DFT results

| crystal | symmetry | case | theory | remark | result |
|---|---|---|---|---|---|
| wurtzite-derived Mg2N3P | - | phosphorus-site manganese, 1 in 6 | DFT-r2SCAN | - | a-axis lattice constant 9.731 angstrom; length of lattice vector b 5.662 angstrom; c lattice constant 4.744 angstrom; ⟨d_NN⟩ (dopant site, 4-fold coordination) 1.770 angstrom; relative change in mean atomic volume 1.610 % |
| filled skutterudite BaGe12Pt4 | - | germanium-site aluminum, 8.33% Al | r2SCAN-L | - | mean density of states in a window of roughly ±0.4 eV centred on E_F 0.458 states/eV per atom |
| FeIr5In4 | P4/mmm | (110) surface, 8.5 Å film | MACE-MPA-0 (machine-learned potential) | - | surface energy γ 1.3 J/m² |
| (110)-oriented FeNi3 surface | No. 123 | 5.2 Å film | DFT-PBEsol | - | surface energy γ 2.7 J/m² |
| LaPdRuSi2 | No. 119 | lanthanum-site zirconium, 1 in 9 | DFT-HSE06 | - | energy of substitution 0.8 eV |
| (11-20)-oriented Al2IrLa surface | No. 160 | 4.4 Å film | DFT-HSE06 | - | work function 2.9 eV |
| Al5Co | No. 164 | - | DFT (LDA) | - | mean density of states in a window of roughly ±0.4 eV centred on E_F 0.502 states/eV per atom; DOS spin polarization near E_F -16.85 %; largest local spin magnetic moment μ_spin 0.593 Bohr magnetons |
| InNZr3 | No. 63 | neutral vacant zirconium site (15-fold site), 30-atom cell | DFT-PBEsol | - | mean density of states in a window of roughly ±0.4 eV centred on E_F 0.661 states/eV per atom |
| Sr2V2O7 | C2/m | Ti substituting for V, 1 in 6 | DFT-PBEsol | - | net spin magnetic moment per cell 1 Bohr magnetons; largest local spin magnetic moment μ_spin 0.303 Bohr magnetons |
| β-strontium orthosilicate | No. 14 | - | SevenNet-0+D3(BJ) (machine-learned potential) | - | volume 14 Å³ per atom |
| stannite-type CZTS | - | - | DFT-HSE06 | - | theoretical max. energy gap near E_F 1.164 eV; theoretical occupied-unoccupied gap 1.164 eV |
| Ga4La3 | No. 71 | - | DFT-HSE06 | - | bulk modulus B 56 GPa |
| LaYPS | R3m | (11-20) surface, 10.1 Å film | MS-B86bl | doubtful: the run may have ended in a false, metastable or unconverged electronic or spin state | mean density of states in a window of roughly ±0.2 eV centred on E_F 0.375 states/eV per atom |
| As2GaInORb2 | No. 1 | - | DFT-HSE06 | - | volume 26 Å³ per atom |
| Co2Pt3Cu | P4/mmm | (110) surface, 7.6 Å film | DFT-PBEsol | - | mean density of states in a window of roughly ±0.2 eV centred on E_F 1.079 states/eV per atom; DOS spin polarization near E_F -56.00 %; largest local spin magnetic moment μ_spin 2.048 Bohr magnetons |
| C11b Cr2Al | I4/mmm | Ag substituting for Cr, 1 in 18 | vdW-DF3-opt2 | - | mean density of states in a window of roughly ±0.4 eV centred on E_F 0.738 states/eV per atom |